DFT results

| crystal | symmetry | case | theory | remark | result |
|---|---|---|---|---|---|
| gas-phase dissociation MoCp(NH2) → Mo(NH2) + Cp | - | - | B2GP-PLYP-D3(BJ)//ωB97X-D3(BJ) | not checked against measurements; a structure keeps a stray imaginary mode | bond dissociation energy at 0 K 4.14 eV |
| 8-formula-unit anatase TiO2 cell containing 2 substitutional In_Ti and 2 interstitial Li_i | - | lowest arrangement found, stress-free | HSE06 on r²SCAN+rVV10 geometries | the same calculation in r2SCAN+rVV10 missed its lab check; these methods wrongly put other TiO2 phases below rutile | energy relative to the rutile phase 6.5 meV per formula unit |
| freestanding (0001)-oriented α-Ga2O3 (corundum structure, R-3c) film 4 cation layers thick | - | indexed on a 5.0 × 5.0 × 13.4 Å cell, bare | r²SCAN+rVV10 | not checked against measurements | spacing between cation layers 1 and 2 (counted from the surface, mean of both faces) 1.798 Å; spacing between cation layers 2 and 3 (counted from the surface, mean of both faces) 2.363 Å |
| GaN | P63mc | Ge on N's site at the I2 stacking fault on (0001), charge -1 | r2SCAN | - | Bader charge of Ge (on the site nearest the fault plane) -0.77 e; distance from Ge to its nearest atom (on the site nearest the fault plane) 2.208 Å; Bader charge of Ge (far from the fault) -0.81 e; distance from Ge to its nearest atom (far from the fault) 2.21 Å |
| initially clean Cu(111) with 1.5 Br atoms added per nm² | - | recoil ejection of Br from the surface, kick along the outward normal to the Br atom, which has 3 Br-Cu bonds to the surface and is outermost, 0.66 nm² cell at 0 K | RPBE on r²SCAN geometries | the same calculation in r2SCAN missed its lab check on differences between elements' cohesive energies | frozen-atom removal energy (to take neutral Br far away with every atom frozen) 2.57 eV |
| monatomic hydrogen adsorbed on the (111) facet of NiSi terminated by both Ni and Si after uptake of 10.4 oxygen adatoms per square nanometer | - | 1.16 nm² cell | rev-vdW-DF2 | the surface itself rearranges; the layer rearranges into a lower form than its reference; the layer has a lower arrangement that the search missed; the search may have missed a lower arrangement of the layer; may include a further rebuilding of the surface | shortest bond from adsorbate H to surface Ni 1.65 Å; shortest bond from adsorbate H to surface Si 1.65 Å |
| tetragonal SrTiO3 | I4/mcm | vacancy of Ti next to interstitial H, charge -3, atom: Sr with 12 O at 2.55 to 3.01 Å, 3.2 Å from the defect | r2SCAN | - | Bader charge of Sr (ground state) 1.62 e; change in the Bader charge of Sr (from the perfect crystal) -0.01 e |
| Si(100)-(2×1) with mixed OH/H termination, one OH and one H on every dimer, all OH on a common side of the row | - | etch step (*Si)2(*SiH)Si(OH) + HF(g) → (*Si)2(*SiH)SiF + H2O(g) (HF replacing OH), 1.18 nm² cell | ωB97M-V//r²SCAN+rVV10 | r2SCAN+rVV10 missed its lab check on barriers | activation barrier (from the adsorbed state) 0.88 eV; transition-state energy (relative to the separated reactants) 0.22 eV; reverse barrier (from the adsorbed products) 0.97 eV |